Simulation summary

DFT-r2SCAN run on amorphous In-Ga-Zn oxide (In:Ga:Zn = 1:3:2), Ga atom (bonded to 4 O; 3.31 Å from the defect) at an O vacancy holding one H (charge -1; as H on metal; the missing O was bonded to 2 In and 1 Ga; nearest metals In at 1.4 Å, In at 1.8 Å, Ga at 2.3 Å, Zn at 3.4 Å and Zn at 3.4 Å) (remark: not checked against measurements; a learned potential made the glass; metals trap two of the electrons, and in HSE06 such forms are almost never as stable as charge +1; without the cell's charged background, about 0.2 eV higher per unit of positive charge; with the core hole its sign may differ) finished: Ga 1s binding energy shift in the initial-state approximation, relative to the Ga mean in the pristine film = 0.08 eV, Ga 1s BE shift (initial state only, same atom, defective minus pristine) = 0.07 eV
ωB97X-D3(BJ) run on gaseous ReO2(NH2)⁻, doublet, anion of: amidodioxorhenium finished: distance from the rhenium centre to a ligand oxygen atom = 1.724 angstrom, Re–N distance = 1.971 angstrom, θ_N-Re-O = 118 °, bond angle ∠(O–Re–O) = 124 °
DFT-PBEsol run on HfSiTe in No. 129, cell and coordinates from the r²SCAN meta-GGA (remark: without dispersion, so weakly bound layers or chains may lie too far apart) finished: ballistic-limit conductance per cross-sectional area, current crossing the (001) plane = 0.0680 ×10¹⁵ S/m², ballistic-limit conductance per cross-sectional area, current crossing the (100) plane = 0.334 ×10¹⁵ S/m², ballistic-limit conductance per cross-sectional area, current crossing the (110) plane = 0.318 ×10¹⁵ S/m², ballistic-limit conductance per cross-sectional area, current crossing the (101) plane = 0.317 ×10¹⁵ S/m², ballistic-limit conductance per cross-sectional area, current crossing the (111) plane = 0.309 ×10¹⁵ S/m²
HSE06 on r²SCAN geometries run on gallium zinc oxide (amorphous, 5 Ga per 1 Zn), O atom (bonded to 2 Ga and 1 Zn; to 2 Ga and 2 Zn without the defect; 2.52 Å from the defect) at interstitial H (charge +1; as a hydroxyl; nearest metals Ga at 2.5 Å, Ga at 2.5 Å, Zn at 2.5 Å, Zn at 2.5 Å and Ga at 2.6 Å) (remark: such values missed their lab check; a learned potential made the glass; includes a lasting rearrangement of the glass) finished: ¹⁷O quadrupole coupling C_Q (eQV_zz/h) = 5.46 MHz
DFT-r2SCAN run on beta-Si₃N₄, Ir_Si, net magnetization 2 μB (q = -1), 1 μB (q = -2) (remark: the spin is unsure; the carrier changes its orbital on the way; other motions may carry the capture; such barriers missed their lab check, and real ones can be far lower) finished: activation barrier for capture of an electron at charge -1, Marcus model = 0.20 eV
HSE06 on r²SCAN geometries run on indium zinc oxide (amorphous, 5 In per 1 Zn), interstitial H (charge 0; as H on metal; nearest metals Zn at 1.7 Å, In at 2.1 Å, In at 3.0 Å, In at 3.1 Å and In at 3.2 Å) (remark: not checked against measurements; a learned potential made the glass; the structure isn't a minimum in HSE06; this form is never the stable one in HSE06) finished: standard deviation of the complete electron paramagnetic resonance line shape from hyperfine coupling to indium, gallium and hydrogen nuclei = 28.3 mT, overall ESR hyperfine broadening from In, Ga and H nuclei (standard deviation σ, single dominant nucleus excluded) = 13.7 mT, spin participation number divided by the number of atoms in the cell (N ≈ 170) = 0.024
TASK on r²SCAN geometries run on SiGe (F-43m) with Sb on 0.926% of the Si sites (2.2×10²⁰ cm⁻³), ordered alloy, periodic array of neutral dopants, at the undoped r2SCAN lattice, no spin-orbit coupling (remark: not checked against measurements) finished: VBM shift upon doping, with host-core alignment = -0.013 eV, remaining spectral weight at the top of the valence band = 100 %, percentage contribution of antimony to the valence band maximum (VBM) = 0.7 %, ΔE_CBM (doped minus undoped, host cores aligned) = -0.028 eV, spectral weight retained by the conduction band edge = 99 %, projection of the CBM state onto Sb = 1.8 %
CCSD(T)//ωB97X-D3(BJ) run on ion-pair production in the gas phase (e + GeH₂(OH)₂ → GeH₂(OH)⁺ + OH⁻ + e) (remark: not checked against measurements) finished: thermochemical threshold Eth(0 K) = 10.24 eV